Compound & Method & Shear modulus (Hill average) [GPa] & Young's modulus (Hill average) [GPa] & Elastic constant C11 [GPa] & Elastic constant C12 [GPa] & Elastic constant C44 [GPa] & Poisson's ratio (Hill average) \\
\hline
B1 YN & PBEsol & 128.4 & 308.1 & 347.7 & 82.62 & 125.7 & 0.200 \\